Relaxed structures from a DFT study of Zn at the coincidence interface of W(001) with TiN(001)

They can include metastable forms and reference structures, such as a clean host or a free molecule. Learned potentials proposed many of the starting structures, and made any amorphous part.

A periodic cell (127 W and 1 Zn atoms), relaxed in r2SCAN:
128
Lattice="12.676 0 0 0 12.676 0 0 0 12.676" pbc="T T T"
Zn 0 0 0
W 3.132 0.001 0
W 6.338 0 0
W 9.543 0 -0.001
W 0 3.135 0
W 3.17 3.17 0
W 6.337 3.168 0
W 9.506 3.17 -0.001
W 0 6.338 0
W 3.168 6.339 0
W 6.338 6.338 0
W 9.507 6.338 0
W -0.001 9.541 0
W 3.17 9.507 0
W 6.338 9.509 0
W 9.506 9.507 0
W 1.596 1.598 1.597
W 4.756 1.584 1.584
W 7.918 1.584 1.584
W 11.078 1.598 1.596
W 1.583 4.758 1.583
W 4.752 4.753 1.584
W 7.922 4.753 1.583
W 11.092 4.758 1.582
W 1.583 7.92 1.584
W 4.752 7.924 1.584
W 7.923 7.924 1.583
W 11.092 7.919 1.583
W 1.596 11.08 1.596
W 4.756 11.093 1.583
W 7.918 11.092 1.584
W 11.077 11.078 1.597
W -0.001 0 3.131
W 3.169 0 3.169
W 6.337 0 3.167
W 9.506 0 3.168
W 0 3.171 3.169
W 3.167 3.168 3.167
W 6.337 3.168 3.168
W 9.508 3.168 3.167
W -0.001 6.338 3.167
W 3.167 6.338 3.168
W 6.337 6.338 3.171
W 9.507 6.338 3.168
W 0 9.507 3.169
W 3.167 9.509 3.168
W 6.337 9.508 3.168
W 9.508 9.509 3.167
W 1.583 1.584 4.757
W 4.752 1.584 4.753
W 7.923 1.584 4.752
W 11.092 1.584 4.756
W 1.583 4.753 4.753
W 4.753 4.754 4.753
W 7.923 4.753 4.753
W 11.092 4.753 4.752
W 1.583 7.924 4.752
W 4.752 7.924 4.753
W 7.922 7.923 4.753
W 11.092 7.924 4.752
W 1.583 11.093 4.756
W 4.751 11.093 4.752
W 7.923 11.093 4.752
W 11.091 11.092 4.756
W 0 0 6.338
W 3.167 0 6.338
W 6.338 0 6.338
W 9.508 0 6.337
W 0 3.169 6.338
W 3.167 3.168 6.338
W 6.337 3.172 6.337
W 9.507 3.169 6.337
W 0 6.338 6.338
W 3.171 6.338 6.338
W 6.338 6.338 6.338
W 9.504 6.339 6.338
W 0 9.508 6.338
W 3.168 9.508 6.338
W 6.338 9.505 6.338
W 9.508 9.509 6.337
W 1.584 1.585 7.919
W 4.752 1.584 7.923
W 7.924 1.584 7.923
W 11.092 1.584 7.919
W 1.583 4.753 7.923
W 4.753 4.754 7.922
W 7.923 4.753 7.922
W 11.092 4.753 7.923
W 1.583 7.924 7.923
W 4.753 7.924 7.922
W 7.922 7.923 7.922
W 11.092 7.924 7.923
W 1.584 11.093 7.919
W 4.752 11.093 7.923
W 7.924 11.093 7.922
W 11.092 11.092 7.918
W 0 0.001 9.544
W 3.169 0.001 9.507
W 6.338 0.001 9.508
W 9.507 0.001 9.506
W 0 3.17 9.506
W 3.167 3.168 9.508
W 6.338 3.168 9.507
W 9.508 3.168 9.507
W 0 6.339 9.508
W 3.168 6.339 9.507
W 6.338 6.338 9.504
W 9.508 6.338 9.507
W 0 9.506 9.506
W 3.167 9.509 9.508
W 6.338 9.509 9.508
W 9.508 9.509 9.508
W 1.598 1.599 11.078
W 4.757 1.584 11.091
W 7.919 1.584 11.092
W 11.079 1.597 11.079
W 1.584 4.758 11.092
W 4.752 4.753 11.092
W 7.923 4.753 11.091
W 11.092 4.757 11.091
W 1.583 7.919 11.093
W 4.753 7.924 11.092
W 7.923 7.924 11.091
W 11.092 7.919 11.092
W 1.597 11.079 11.079
W 4.757 11.093 11.091
W 7.919 11.093 11.091
W 11.08 11.079 11.078

A periodic cell (128 W and 1 Zn atoms), relaxed in r2SCAN:
129
Lattice="12.676 0 0 0 12.676 0 0 0 12.676" pbc="T T T"
W 0 0 0.002
W 3.16 0 0.002
W 6.233 3.073 0
W 9.602 3.074 0.002
W 0.008 3.177 0.002
W 3.151 3.177 0.002
Zn 7.917 4.757 0.005
W 0.008 6.338 0.002
W 3.151 6.338 0.002
W 6.233 6.441 0.001
W 9.602 6.442 0.002
W -0.001 9.514 0.001
W 3.159 9.515 0.002
W 6.337 9.523 0.002
W 9.498 9.523 0.002
W 6.337 12.668 0.002
W 9.498 12.668 0.002
W 1.58 1.587 1.587
W 4.727 1.567 1.594
W 7.918 1.587 1.604
W 11.109 1.567 1.594
W 1.58 4.757 1.585
W 4.748 4.757 1.606
W 11.089 4.757 1.606
W 1.58 7.928 1.588
W 4.727 7.948 1.593
W 7.918 7.928 1.605
W 11.108 7.948 1.594
W 1.58 11.096 1.584
W 4.747 11.096 1.587
W 7.917 11.095 1.585
W 11.088 11.096 1.588
W 7.919 4.759 2.187
W 6.272 3.113 3.245
W 9.563 3.113 3.245
W 0.006 3.171 3.174
W 3.153 3.17 3.173
W 0.005 6.344 3.173
W 3.154 6.344 3.173
W 6.272 6.402 3.246
W 9.563 6.402 3.246
W 0.001 9.517 3.17
W 3.158 9.517 3.171
W 6.331 9.521 3.173
W 9.505 9.521 3.173
W 0.001 12.675 3.171
W 3.158 12.674 3.171
W 6.33 12.67 3.173
W 9.504 12.67 3.173
W 1.58 1.584 4.755
W 4.725 1.565 4.765
W 7.918 1.567 4.776
W 11.111 1.565 4.765
W 1.58 4.757 4.755
W 4.727 4.757 4.777
W 11.109 4.758 4.777
W 1.58 7.931 4.755
W 4.725 7.95 4.765
W 7.918 7.949 4.776
W 11.111 7.951 4.765
W 1.58 11.095 4.755
W 4.744 11.096 4.754
W 7.917 11.095 4.755
W 11.091 11.096 4.755
W 7.917 4.758 4.859
W 6.307 3.147 6.34
W 9.528 3.148 6.34
W 0.01 3.166 6.34
W 3.15 3.166 6.34
W 0.009 6.349 6.34
W 3.15 6.348 6.34
W 6.307 6.367 6.34
W 9.528 6.368 6.34
W 0.002 9.518 6.34
W 3.157 9.518 6.34
W 6.327 9.525 6.34
W 9.509 9.524 6.34
W 0.002 12.672 6.34
W 3.157 12.673 6.34
W 6.326 12.666 6.34
W 9.508 12.666 6.34
W 7.918 4.756 7.821
W 1.579 1.584 7.924
W 4.725 1.564 7.915
W 7.918 1.566 7.904
W 11.11 1.565 7.915
W 1.579 4.758 7.925
W 4.726 4.757 7.903
W 11.108 4.758 7.903
W 1.579 7.931 7.925
W 4.725 7.95 7.915
W 7.918 7.948 7.904
W 11.11 7.95 7.915
W 1.58 11.095 7.925
W 4.744 11.095 7.924
W 7.918 11.095 7.924
W 11.091 11.095 7.926
W 6.273 3.113 9.434
W 9.563 3.113 9.434
W 6.272 6.401 9.435
W 9.563 6.401 9.435
W 0.005 3.171 9.507
W 3.154 3.17 9.507
W 0.006 6.345 9.507
W 3.154 6.343 9.506
W 0.002 9.517 9.509
W 3.158 9.516 9.508
W 6.331 9.521 9.507
W 9.505 9.521 9.507
W 0.001 12.674 9.509
W 3.158 12.674 9.51
W 6.33 12.67 9.506
W 9.505 12.67 9.506
W 7.917 4.756 10.498
W 1.58 1.587 11.092
W 4.727 1.567 11.086
W 7.918 1.586 11.074
W 11.108 1.567 11.086
W 1.579 4.758 11.095
W 4.746 4.758 11.074
W 11.088 4.758 11.073
W 1.579 7.928 11.093
W 4.726 7.948 11.085
W 7.918 7.928 11.076
W 11.108 7.947 11.085
W 1.579 11.095 11.096
W 4.747 11.095 11.092
W 7.918 11.096 11.095
W 11.088 11.095 11.093

A periodic cell (36 N, 36 Ti, 71 W and 1 Zn atoms), relaxed in r2SCAN with the first 26 atoms held:
144
Lattice="6.3378 6.3378 0 -6.3378 6.3378 0 -0.3245 -0.1591 23.2528" pbc="T T T"
N -2.118 2.062 18.87
N -2.119 6.201 18.91
Ti 0.068 2.067 19.05
Ti -2.116 4.141 18.964
Ti 2.026 4.206 18.97
Ti -4.272 6.193 19.004
Ti 0.036 6.19 19.003
Ti 2.041 8.398 19.037
Ti 0.068 10.536 18.996
N -4.201 4.13 19.093
N -0.037 4.132 19.072
Ti 4.22 6.175 19.131
N -6.37 6.317 19.1
N 2.133 6.314 19.102
N -4.193 8.297 19.132
N -0.04 8.288 19.119
Ti -2.117 8.389 19.137
N -2.12 10.441 19.359
W -0.519 0.673 21.23
W -3.765 3.986 21.232
W -0.496 3.985 21.228
W 2.596 7.008 21.234
W -3.68 7.329 21.275
W -0.574 7.338 21.261
W 2.849 3.907 21.353
W -0.785 10.265 21.368
W -0.215 0.975 1.116
W -3.378 4.136 1.106
W -0.23 4.135 1.106
W 2.935 4.139 1.14
W -3.398 7.287 1.127
W -0.209 7.288 1.123
W 2.945 7.315 1.117
W -0.207 10.477 1.142
W 1.36 2.548 2.682
W -1.803 2.554 2.661
W -4.97 5.718 2.689
W -1.804 5.713 2.665
W 1.364 5.72 2.681
W 4.535 5.727 2.704
W -1.803 8.885 2.72
W 1.372 8.888 2.688
W -0.217 0.964 4.264
W -3.386 4.134 4.261
W -0.214 4.135 4.263
W 2.954 4.134 4.272
W -3.388 7.3 4.271
W -0.215 7.305 4.267
W 2.952 7.306 4.269
W -0.217 10.472 4.276
W -1.801 2.546 5.821
W 1.376 2.546 5.835
W -1.801 5.724 5.822
W 1.375 5.723 5.835
W -4.975 5.716 5.859
W 4.538 5.716 5.871
W -1.8 8.892 5.876
W 1.363 8.891 5.858
W -0.212 0.951 7.413
W -3.393 4.135 7.407
W -0.199 4.135 7.395
W 2.969 4.134 7.416
W -3.387 7.3 7.416
W -0.212 7.318 7.414
W 2.951 7.307 7.416
W -0.226 10.471 7.435
W -1.811 2.534 8.937
W -1.813 5.735 8.936
W 1.405 2.51 8.991
W 1.404 5.76 8.99
W -4.984 5.693 9.064
W 4.532 5.729 9.087
W -1.807 8.877 9.09
W 1.353 8.917 9.065
Zn -0.196 4.134 10.17
W -0.265 1.197 10.538
W -3.043 4.134 10.529
W 2.805 4.136 10.527
W -0.266 7.067 10.539
W -0.221 10.472 10.537
W -3.443 7.157 10.558
W 2.896 7.449 10.559
N -0.042 1.971 12.595
N -2.193 4.133 12.572
N 2.137 4.132 12.627
N -0.042 6.294 12.598
Ti -2.105 2.05 12.701
Ti -0.03 4.134 12.718
Ti -2.107 6.218 12.707
Ti 2.042 6.188 12.718
N -4.193 6.313 12.685
N 2.145 8.293 12.683
Ti -4.298 8.414 12.716
N -0.022 10.47 12.691
Ti -4.305 4.133 12.788
Ti -6.316 6.187 12.784
N 4.232 6.208 12.847
Ti 0.025 8.414 12.78
Ti -2.082 10.468 12.8
N -2.105 8.392 12.854
Ti -2.147 4.132 14.747
N -2.119 2.028 14.795
Ti -0.014 2.007 14.762
N -4.236 4.133 14.823
N -0.016 4.133 14.759
Ti 2.115 4.132 14.829
N -2.12 6.237 14.8
N 2.097 6.24 14.832
Ti -4.202 6.277 14.804
Ti -0.016 6.26 14.773
Ti 4.188 6.279 14.804
Ti -2.15 8.327 14.811
Ti 2.135 8.327 14.796
N -4.242 8.365 14.837
N -6.348 6.25 14.853
N -0.01 8.356 14.854
N -2.124 10.471 14.883
Ti -0.016 10.469 14.862
N 0.005 2.024 16.922
Ti -4.221 4.12 16.91
N -2.12 4.133 16.887
Ti -0.023 4.12 16.875
N 2.106 4.133 16.929
N -0.005 6.247 16.91
N -4.233 6.25 16.92
N 2.095 8.358 16.928
Ti -2.109 1.987 16.965
N 4.221 6.226 16.978
Ti -6.374 6.277 16.969
Ti -2.115 6.293 16.954
Ti 2.13 6.27 16.969
Ti -0.044 8.349 16.986
Ti -4.204 8.359 16.991
N -2.119 8.377 16.99
Ti -2.121 10.461 17.027
N -0.011 10.471 16.955
W -2.129 2.385 22.711
W -5.286 5.551 22.745
W -2.127 5.563 22.715
W 1.027 5.551 22.739
W 1.02 2.395 22.755
W 4.204 5.591 22.832
W 1.057 8.734 22.758
W -2.13 8.703 22.895

A periodic cell (36 N, 36 Ti, 70 W and 1 Zn atoms), relaxed in r2SCAN with the first 26 atoms held:
143
Lattice="6.3378 6.3378 0 -6.3378 6.3378 0 -0.3245 -0.1591 23.2528" pbc="T T T"
N -2.118 2.062 18.87
N -2.119 6.201 18.91
Ti 0.068 2.067 19.05
Ti -2.116 4.141 18.964
Ti 2.026 4.206 18.97
Ti -4.272 6.193 19.004
Ti 0.036 6.19 19.003
Ti 2.041 8.398 19.037
Ti 0.068 10.536 18.996
N -4.201 4.13 19.093
N -0.037 4.132 19.072
Ti 4.22 6.175 19.131
N -6.37 6.317 19.1
N 2.133 6.314 19.102
N -4.193 8.297 19.132
N -0.04 8.288 19.119
Ti -2.117 8.389 19.137
N -2.12 10.441 19.359
W -0.519 0.673 21.23
W -3.765 3.986 21.232
W -0.496 3.985 21.228
W 2.596 7.008 21.234
W -3.68 7.329 21.275
W -0.574 7.338 21.261
W 2.849 3.907 21.353
W -0.785 10.265 21.368
W -0.255 0.975 1.129
W -3.419 4.135 1.12
W -0.269 4.133 1.117
W 2.894 4.137 1.149
W -3.439 7.287 1.137
W -0.249 7.286 1.137
W 2.904 7.312 1.129
W -0.249 10.476 1.154
W 1.302 2.547 2.703
W -1.861 2.552 2.678
W -5.029 5.719 2.702
W -1.861 5.711 2.682
W 1.306 5.717 2.702
W 4.475 5.725 2.721
W -1.863 8.883 2.737
W 1.313 8.885 2.702
W -0.296 0.966 4.288
W -3.463 4.133 4.284
W -0.29 4.133 4.288
W 2.876 4.132 4.289
W -3.466 7.299 4.294
W -0.294 7.299 4.291
W 2.873 7.303 4.292
W -0.296 10.471 4.289
W -1.894 2.55 5.84
W -1.894 5.715 5.84
W 1.278 2.547 5.877
W -5.072 5.717 5.871
W 1.278 5.717 5.875
W 4.435 5.719 5.892
W -1.902 8.884 5.897
W 1.266 8.885 5.87
W -0.329 0.974 7.444
W -3.506 4.132 7.432
W 2.846 4.131 7.445
W -0.329 7.289 7.444
W -0.351 10.469 7.425
W -0.311 4.133 7.454
W -3.494 7.293 7.463
W 2.844 7.309 7.463
W -1.892 2.562 8.975
W -5.16 5.727 9.028
W -1.892 5.701 8.975
W 1.179 8.875 9.026
W 1.25 2.565 9.086
W 1.251 5.699 9.084
W 4.395 5.738 9.095
W -1.943 8.861 9.097
Zn -3.496 4.13 10.26
W 2.758 4.133 10.54
W -0.322 10.467 10.515
W -0.401 1.173 10.567
W -3.517 7.064 10.569
W -0.4 7.089 10.567
W 2.824 7.533 10.568
N -0.008 1.972 12.572
Ti -0.005 4.133 12.614
N 2.182 4.131 12.621
N -4.123 6.296 12.631
N -0.008 6.294 12.576
N 2.216 8.308 12.628
N 0.044 10.469 12.648
Ti -2.06 2.09 12.702
N -2.059 4.133 12.735
Ti -2.059 6.18 12.707
Ti 2.076 6.18 12.703
Ti -4.261 8.421 12.701
Ti -4.157 4.132 12.758
Ti -6.224 6.169 12.761
N 4.28 6.205 12.828
N -2.059 8.397 12.84
Ti 0.115 8.431 12.757
Ti -2.041 10.469 12.803
Ti 0.018 2.01 14.738
N 0.033 4.133 14.722
Ti 0.017 6.257 14.75
N -2.079 2.027 14.794
N -4.189 4.134 14.792
Ti -2.077 4.132 14.807
Ti 2.145 4.132 14.801
N -6.302 6.249 14.836
N -2.079 6.237 14.8
N 2.136 6.241 14.817
Ti -4.168 6.274 14.779
Ti 4.242 6.274 14.779
Ti -2.095 8.333 14.787
Ti 2.169 8.331 14.77
N -4.203 8.364 14.822
N 0.036 8.357 14.838
Ti 0.031 10.469 14.831
N -2.083 10.471 14.872
N 0.024 2.023 16.912
Ti -4.205 4.12 16.892
N -2.098 4.133 16.904
Ti 0.007 4.119 16.889
N 2.126 4.133 16.917
N 0.014 6.247 16.899
N -4.214 6.251 16.911
N 2.114 8.357 16.92
N 0.008 10.469 16.941
Ti -2.094 1.974 16.966
N 4.236 6.225 16.971
Ti -6.351 6.278 16.96
Ti -2.099 6.307 16.956
Ti 2.148 6.272 16.959
Ti -0.022 8.348 16.978
Ti -4.187 8.356 16.982
N -2.103 8.378 16.983
Ti -2.106 10.46 17.015
W -2.152 2.384 22.72
W -2.15 5.562 22.724
W 1.005 5.553 22.748
W 1 2.393 22.763
W -5.308 5.548 22.753
W 4.183 5.588 22.84
W 1.036 8.735 22.766
W -2.15 8.702 22.903

A periodic cell (36 N, 36 Ti, 70 W and 1 Zn atoms), relaxed in r2SCAN with the first 26 atoms held:
143
Lattice="6.3378 6.3378 0 -6.3378 6.3378 0 -0.3245 -0.1591 23.2528" pbc="T T T"
N -2.118 2.062 18.87
N -2.119 6.201 18.91
Ti 0.068 2.067 19.05
Ti -2.116 4.141 18.964
Ti 2.026 4.206 18.97
Ti -4.272 6.193 19.004
Ti 0.036 6.19 19.003
Ti 2.041 8.398 19.037
Ti 0.068 10.536 18.996
N -4.201 4.13 19.093
N -0.037 4.132 19.072
Ti 4.22 6.175 19.131
N -6.37 6.317 19.1
N 2.133 6.314 19.102
N -4.193 8.297 19.132
N -0.04 8.288 19.119
Ti -2.117 8.389 19.137
N -2.12 10.441 19.359
W -0.519 0.673 21.23
W -3.765 3.986 21.232
W -0.496 3.985 21.228
W 2.596 7.008 21.234
W -3.68 7.329 21.275
W -0.574 7.338 21.261
W 2.849 3.907 21.353
W -0.785 10.265 21.368
W -0.207 0.985 1.125
W -3.369 4.146 1.115
W -0.22 4.145 1.119
W 2.945 4.151 1.149
W -3.388 7.297 1.14
W -0.198 7.3 1.132
W 2.955 7.326 1.128
W -0.196 10.488 1.154
W -1.788 2.57 2.681
W 1.374 2.565 2.701
W -4.956 5.734 2.7
W -1.789 5.729 2.684
W 1.378 5.736 2.698
W 4.55 5.744 2.72
W -1.787 8.902 2.731
W 1.388 8.904 2.704
W -0.199 0.986 4.278
W -3.365 4.155 4.276
W -0.196 4.155 4.289
W 2.973 4.157 4.285
W -3.368 7.323 4.301
W -0.195 7.325 4.28
W 2.971 7.327 4.29
W -0.196 10.494 4.295
W -1.775 5.747 5.849
W -1.775 2.574 5.857
W 1.396 2.575 5.862
W 1.397 5.747 5.862
W 4.562 5.745 5.889
W -4.942 5.751 5.872
W -1.782 8.912 5.88
W 1.391 8.916 5.878
W -0.184 0.993 7.429
W -3.355 4.165 7.425
W -0.179 4.162 7.442
W 2.986 4.165 7.429
W -0.183 7.336 7.426
W -0.188 10.506 7.446
W -3.357 7.337 7.476
W 2.981 7.338 7.462
W -1.744 2.603 9.018
W 1.388 2.602 9.05
W -1.746 5.739 9.003
W 1.389 5.739 9.033
W -1.735 8.948 9.047
W -4.955 5.729 9.05
W 4.558 5.773 9.087
W 1.397 8.936 9.075
Zn -3.32 7.323 10.398
W -0.201 1.158 10.525
W -3.088 4.182 10.518
W 2.856 4.194 10.523
W -0.192 7.11 10.523
W -0.169 10.515 10.536
W 2.927 7.441 10.561
N -0.027 1.945 12.539
N -2.21 4.145 12.512
Ti -0.034 4.123 12.545
N -0.072 6.29 12.53
N 2.134 4.1 12.568
Ti -2.099 2.061 12.663
Ti 2.022 6.172 12.685
Ti -2.189 6.26 12.687
Ti -4.243 8.324 12.714
N 2.138 8.278 12.662
N -0.037 10.455 12.707
Ti -4.328 4.141 12.817
Ti -6.345 6.164 12.834
N -4.276 6.228 12.839
N 4.214 6.207 12.812
Ti -0.029 8.407 12.808
Ti -2.089 10.439 12.819
N -2.13 8.366 12.854
Ti -0.025 2.013 14.732
Ti -2.139 4.121 14.713
N -0.024 4.124 14.668
Ti -0.028 6.238 14.726
N -2.126 2.024 14.772
N -4.244 4.117 14.836
Ti 2.092 4.121 14.776
N -2.123 6.221 14.774
N 2.078 6.225 14.809
Ti -4.218 6.26 14.847
Ti 4.161 6.277 14.786
Ti -2.16 8.322 14.841
Ti 2.132 8.309 14.774
N -4.26 8.361 14.815
N -6.367 6.242 14.868
N -0.02 8.341 14.851
N -2.14 10.462 14.88
Ti -0.034 10.454 14.879
N -0.003 2.025 16.909
Ti -4.218 4.107 16.917
N -2.119 4.127 16.873
Ti -0.026 4.118 16.869
N 2.095 4.13 16.911
N -4.241 6.243 16.947
N -0.009 6.237 16.894
Ti -2.117 6.284 16.95
N 2.091 8.35 16.922
Ti -2.115 1.984 16.961
N 4.212 6.223 16.972
Ti -6.389 6.28 16.967
Ti 2.124 6.265 16.961
Ti -0.046 8.335 16.975
Ti -4.213 8.356 16.983
N -2.125 8.37 16.994
Ti -2.134 10.459 17.021
N -0.019 10.464 16.959
W -2.124 2.39 22.722
W -2.122 5.57 22.724
W 1.033 5.557 22.749
W 1.027 2.4 22.764
W -5.28 5.559 22.751
W 4.21 5.596 22.839
W 1.061 8.74 22.765
W -2.126 8.709 22.901

A periodic cell (36 N, 36 Ti, 70 W and 1 Zn atoms), relaxed in r2SCAN with the first 26 atoms held:
143
Lattice="6.3378 6.3378 0 -6.3378 6.3378 0 -0.3245 -0.1591 23.2528" pbc="T T T"
N -2.118 2.062 18.87
N -2.119 6.201 18.91
Ti 0.068 2.067 19.05
Ti -2.116 4.141 18.964
Ti 2.026 4.206 18.97
Ti -4.272 6.193 19.004
Ti 0.036 6.19 19.003
Ti 2.041 8.398 19.037
Ti 0.068 10.536 18.996
N -4.201 4.13 19.093
N -0.037 4.132 19.072
Ti 4.22 6.175 19.131
N -6.37 6.317 19.1
N 2.133 6.314 19.102
N -4.193 8.297 19.132
N -0.04 8.288 19.119
Ti -2.117 8.389 19.137
N -2.12 10.441 19.359
W -0.519 0.673 21.23
W -3.765 3.986 21.232
W -0.496 3.985 21.228
W 2.596 7.008 21.234
W -3.68 7.329 21.275
W -0.574 7.338 21.261
W 2.849 3.907 21.353
W -0.785 10.265 21.368
W -0.205 0.961 1.125
W -3.37 4.122 1.114
W -0.221 4.121 1.119
W 2.944 4.125 1.149
W -3.388 7.273 1.138
W -0.201 7.276 1.131
W 2.953 7.302 1.13
W -0.197 10.463 1.154
W -1.79 2.535 2.68
W 1.373 2.529 2.699
W -4.955 5.7 2.704
W -1.791 5.695 2.684
W 1.376 5.701 2.699
W 4.549 5.707 2.716
W -1.79 8.865 2.736
W 1.384 8.87 2.7
W -0.199 0.94 4.277
W -3.368 4.11 4.276
W -0.199 4.111 4.289
W 2.971 4.108 4.285
W -3.37 7.276 4.293
W -0.199 7.279 4.281
W 2.97 7.28 4.299
W -0.198 10.447 4.295
W -1.778 2.518 5.85
W 1.394 2.518 5.862
W -4.95 5.686 5.879
W -1.778 5.691 5.857
W 1.394 5.691 5.861
W 4.554 5.691 5.875
W -1.778 8.859 5.894
W 1.394 8.851 5.87
W -0.185 0.928 7.426
W -3.357 4.099 7.425
W -0.181 4.104 7.442
W 2.984 4.1 7.429
W -0.185 7.271 7.429
W -0.19 10.432 7.446
W -3.36 7.265 7.461
W 2.979 7.265 7.476
W -1.746 2.524 9.002
W 1.386 2.526 9.034
W -1.749 5.663 9.018
W 1.388 5.662 9.049
W 4.601 5.653 9.045
W -4.944 5.667 9.074
W -1.783 8.827 9.091
W 1.38 8.874 9.05
Zn 3.015 7.282 10.398
W -0.191 1.15 10.521
W -3.088 4.079 10.52
W 2.855 4.068 10.523
W -0.204 7.103 10.527
W -0.171 10.422 10.537
W -3.418 7.156 10.561
N -0.072 1.974 12.526
N -2.21 4.117 12.512
Ti -0.034 4.142 12.547
N -0.028 6.32 12.542
N 2.135 4.161 12.569
Ti -2.186 2.004 12.681
Ti -2.101 6.204 12.668
N -4.197 6.327 12.662
Ti 2.097 6.277 12.717
Ti -4.317 8.428 12.682
N -0.037 10.483 12.707
Ti -4.327 4.122 12.817
Ti -6.367 6.194 12.812
N 4.208 6.234 12.847
N -2.12 8.397 12.826
Ti -0.006 8.435 12.832
N 2.06 8.377 12.839
Ti -2.089 10.5 12.819
Ti -0.024 2.026 14.716
Ti -2.138 4.143 14.713
N -0.023 4.141 14.669
Ti -0.026 6.252 14.744
N -2.122 2.043 14.77
N -4.243 4.149 14.836
Ti 2.093 4.144 14.778
N -2.125 6.24 14.778
N 2.08 6.244 14.811
N -6.357 6.265 14.849
Ti -4.204 6.297 14.782
Ti 4.179 6.283 14.834
Ti -2.178 8.329 14.795
Ti 2.122 8.341 14.842
N -4.261 8.38 14.814
N -0.028 8.364 14.87
N -2.139 10.479 14.881
Ti -0.033 10.485 14.879
N 0.002 2.034 16.907
Ti -4.218 4.132 16.916
N -2.118 4.139 16.874
Ti -0.026 4.122 16.868
N 2.095 4.136 16.911
N -0.012 6.244 16.897
N -4.237 6.258 16.913
Ti -2.12 6.295 16.948
Ti -2.11 1.995 16.962
N 4.215 6.233 16.983
Ti -6.374 6.291 16.959
Ti 2.121 6.272 16.961
Ti -0.057 8.347 16.983
Ti -4.21 8.363 16.986
N -2.126 8.38 16.984
N 2.087 8.365 16.955
Ti -2.133 10.462 17.022
N -0.018 10.477 16.96
W -2.124 2.377 22.72
W 1.034 5.544 22.747
W -2.122 5.557 22.724
W 1.025 2.387 22.764
W -5.283 5.545 22.752
W 4.208 5.584 22.838
W 1.062 8.726 22.763
W -2.126 8.697 22.902

A periodic cell (36 N, 36 Ti, 70 W and 1 Zn atoms), relaxed in r2SCAN with the first 26 atoms held:
143
Lattice="6.3378 6.3378 0 -6.3378 6.3378 0 -0.3245 -0.1591 23.2528" pbc="T T T"
N -2.118 2.062 18.87
N -2.119 6.201 18.91
Ti 0.068 2.067 19.05
Ti -2.116 4.141 18.964
Ti 2.026 4.206 18.97
Ti -4.272 6.193 19.004
Ti 0.036 6.19 19.003
Ti 2.041 8.398 19.037
Ti 0.068 10.536 18.996
N -4.201 4.13 19.093
N -0.037 4.132 19.072
Ti 4.22 6.175 19.131
N -6.37 6.317 19.1
N 2.133 6.314 19.102
N -4.193 8.297 19.132
N -0.04 8.288 19.119
Ti -2.117 8.389 19.137
N -2.12 10.441 19.359
W -0.519 0.673 21.23
W -3.765 3.986 21.232
W -0.496 3.985 21.228
W 2.596 7.008 21.234
W -3.68 7.329 21.275
W -0.574 7.338 21.261
W 2.849 3.907 21.353
W -0.785 10.265 21.368
W -0.198 0.917 1.132
W -3.363 4.077 1.12
W -0.215 4.078 1.12
W -3.38 7.229 1.138
W -0.195 7.232 1.132
W 2.958 7.258 1.132
W 2.951 4.081 1.156
W -0.19 10.416 1.153
W -1.78 2.473 2.68
W 1.383 2.466 2.698
W -4.944 5.634 2.704
W -1.781 5.632 2.69
W 1.385 5.639 2.702
W 4.557 5.643 2.72
W -1.78 8.8 2.738
W 1.394 8.804 2.708
W -0.186 0.855 4.29
W -3.354 4.023 4.288
W -0.188 4.03 4.289
W 2.98 4.024 4.297
W -3.358 7.19 4.295
W -0.187 7.196 4.286
W 2.982 7.194 4.294
W -0.186 10.36 4.29
W -1.76 2.416 5.84
W 1.404 2.415 5.848
W -4.932 5.576 5.875
W -1.762 5.588 5.872
W 1.407 5.589 5.875
W 4.575 5.578 5.88
W -1.766 8.748 5.897
W 1.407 8.746 5.89
W -0.168 0.794 7.442
W -3.33 3.972 7.445
W 2.989 3.973 7.446
W -0.169 7.149 7.446
W -0.173 10.291 7.427
W -0.166 3.988 7.453
W -3.348 7.146 7.462
W 3.005 7.147 7.468
W -1.723 2.39 8.97
W 1.417 2.399 8.994
W -4.909 5.474 9.037
W 4.579 5.475 9.038
W -1.729 5.538 9.068
W 1.408 5.543 9.084
W -1.765 8.683 9.094
W 1.442 8.693 9.095
Zn -0.166 0.805 10.3
W -0.17 7.012 10.545
W -0.154 10.281 10.516
W -3.056 3.871 10.567
W 2.828 3.894 10.563
W -3.51 7.064 10.564
W 3.199 7.147 10.574
N -2.2 4.172 12.553
Ti -0.032 4.161 12.621
N 2.122 4.178 12.606
N -4.222 6.398 12.636
N -0.053 6.358 12.595
N 4.141 6.385 12.645
Ti -2.067 2.119 12.694
N -0.028 2.106 12.731
Ti 2.025 2.131 12.721
Ti 1.999 6.245 12.72
Ti -2.107 6.251 12.678
N -0.046 10.559 12.656
Ti -4.348 4.286 12.767
Ti -6.368 6.346 12.777
N 2.071 8.416 12.757
Ti -0.02 8.483 12.809
Ti -2.088 10.607 12.756
N -2.106 8.454 12.856
Ti -2.151 4.18 14.73
N -0.024 4.192 14.722
N -2.131 2.082 14.787
Ti -0.025 2.081 14.812
N -4.252 4.197 14.818
Ti 2.105 4.181 14.788
N -6.366 6.313 14.818
Ti -4.223 6.333 14.786
N -2.135 6.292 14.786
Ti -0.037 6.301 14.765
N 2.08 6.296 14.817
Ti 4.173 6.329 14.767
N -4.255 8.421 14.838
Ti -2.163 8.403 14.794
Ti 2.124 8.399 14.774
Ti -0.042 10.539 14.838
N -0.024 8.414 14.857
N -2.141 10.537 14.855
N -0.002 2.053 16.937
Ti -4.228 4.148 16.913
N -2.127 4.16 16.877
Ti -0.028 4.15 16.885
N 2.099 4.162 16.916
Ti -6.384 6.306 16.934
N -4.24 6.28 16.914
N -0.013 6.273 16.901
N 4.209 6.258 16.95
N 2.084 8.385 16.934
N -0.022 10.502 16.944
Ti -2.127 2.009 16.96
Ti -2.124 6.319 16.952
Ti 2.126 6.299 16.95
Ti -4.202 8.383 16.998
N -2.126 8.403 16.988
Ti -0.051 8.373 16.98
Ti -2.13 10.493 17.022
W -2.121 2.353 22.721
W -5.281 5.522 22.75
W -2.119 5.535 22.725
W 1.039 5.519 22.748
W 1.027 2.364 22.764
W 4.213 5.562 22.843
W 1.065 8.703 22.769
W -2.123 8.675 22.902
